DFT results

Task: estimate the r²SCAN+rVV10 result for La2MgS4 (Pnma, No. 62).
Answer: root-mean-square displacement of La along one axis at 0 K 0.040 Å, root-mean-square displacement of Mg along one axis at 0 K 0.061 Å and root-mean-square displacement of S along one axis at 0 K 0.056 Å

Task: estimate the DFT (r2SCAN) result for CaMg2WN4 (Pmn2_1, No. 31).
Answer: root-mean-square displacement of Ca along one axis at 0 K 0.048 Å, root-mean-square displacement of Mg along one axis at 0 K 0.051 Å, root-mean-square displacement of W along one axis at 0 K 0.027 Å and root-mean-square displacement of N along one axis at 0 K 0.055 Å

Q: What does DFT (r2SCAN) give for Tl2P2S6 (Immm, No. 71)?
A: The root-mean-square displacement of Tl along one axis at 0 K is 0.054 Å, the root-mean-square displacement of P along one axis at 0 K is 0.053 Å and the root-mean-square displacement of S along one axis at 0 K is 0.066 Å.

Task: estimate the DFT (r2SCAN) result for α-BeSO4.
Answer: root-mean-square displacement of Be along one axis at 0 K 0.061 Å, root-mean-square displacement of S along one axis at 0 K 0.041 Å and root-mean-square displacement of O along one axis at 0 K 0.059 Å

Task: estimate the DFT (r2SCAN) result for Cd2GeAs4 (Pnma, No. 62).
Answer: root-mean-square displacement of Cd along one axis at 0 K 0.047 Å, root-mean-square displacement of Ge along one axis at 0 K 0.042 Å and root-mean-square displacement of As along one axis at 0 K 0.043 Å

Task: estimate the DFT (r2SCAN) result for Sr6TiRu2O12 (C2/m, No. 12).
Answer: root-mean-square displacement of Sr along one axis at 0 K 0.040 Å, root-mean-square displacement of Ti along one axis at 0 K 0.038 Å, root-mean-square displacement of Ru along one axis at 0 K 0.029 Å and root-mean-square displacement of O along one axis at 0 K 0.060 Å

Q: What does r²SCAN+U give for MnCrF4 (P2_1/c, No. 14)?
A: The root-mean-square displacement of Mn along one axis at 0 K is 0.046 Å, the root-mean-square displacement of Cr along one axis at 0 K is 0.046 Å and the root-mean-square displacement of F along one axis at 0 K is 0.068 Å.

Task: estimate the DFT (r2SCAN) result for SnSiO3 (P2/c, No. 13).
Answer: root-mean-square displacement of Sn along one axis at 0 K 0.041 Å, root-mean-square displacement of Si along one axis at 0 K 0.042 Å and root-mean-square displacement of O along one axis at 0 K 0.061 Å

Task: estimate the DFT (r2SCAN) result for CaSe2O5 (Pbcn, No. 60).
Answer: root-mean-square displacement of Ca along one axis at 0 K 0.050 Å, root-mean-square displacement of Se along one axis at 0 K 0.045 Å and root-mean-square displacement of O along one axis at 0 K 0.070 Å

Q: What does r²SCAN+rVV10 give for Al2Te5 (I4/m, No. 87)?
A: The root-mean-square displacement of Al along one axis at 0 K is 0.055 Å and the root-mean-square displacement of Te along one axis at 0 K is 0.042 Å.

Task: estimate the r²SCAN+U+rVV10 result for CaPbMnCl6 (P-31c, No. 163).
Answer: root-mean-square displacement of Ca along one axis at 0 K 0.057 Å, root-mean-square displacement of Pb along one axis at 0 K 0.041 Å, root-mean-square displacement of Mn along one axis at 0 K 0.054 Å and root-mean-square displacement of Cl along one axis at 0 K 0.067 Å

Task: estimate the r²SCAN+rVV10 result for Cs2AgTaS4 (Fddd, No. 70).
Answer: root-mean-square displacement of Cs along one axis at 0 K 0.053 Å, root-mean-square displacement of Ag along one axis at 0 K 0.054 Å, root-mean-square displacement of Ta along one axis at 0 K 0.036 Å and root-mean-square displacement of S along one axis at 0 K 0.060 Å

Q: What does DFT (r2SCAN) give for Tb3SbO7 (Cmcm, No. 63)?
A: The root-mean-square displacement of Tb along one axis at 0 K is 0.032 Å, the root-mean-square displacement of Sb along one axis at 0 K is 0.027 Å and the root-mean-square displacement of O along one axis at 0 K is 0.056 Å.

Q: What does r²SCAN+rVV10 give for Ni2SbTe2 (P6_3/mmc, No. 194)?
A: The root-mean-square displacement of Ni along one axis at 0 K is 0.043 Å, the root-mean-square displacement of Sb along one axis at 0 K is 0.036 Å and the root-mean-square displacement of Te along one axis at 0 K is 0.037 Å.

Q: What does DFT (r2SCAN) give for SrZr4(AsO4)6 (R-3, No. 148)?
A: The root-mean-square displacement of Sr along one axis at 0 K is 0.055 Å, the root-mean-square displacement of Zr along one axis at 0 K is 0.035 Å, the root-mean-square displacement of As along one axis at 0 K is 0.037 Å and the root-mean-square displacement of O along one axis at 0 K is 0.066 Å.

Task: estimate the DFT (r2SCAN) result for Cd2B2O5 (P-1, No. 2).
Answer: root-mean-square displacement of Cd along one axis at 0 K 0.039 Å, root-mean-square displacement of B along one axis at 0 K 0.054 Å and root-mean-square displacement of O along one axis at 0 K 0.061 Å